rhombohedral CoIr (11-20) (space group R-3m) (6.5 Å thin film) was studied in MACE-MPA-0 (machine-learned potential), where its surface formation energy equals 2.53 J m⁻².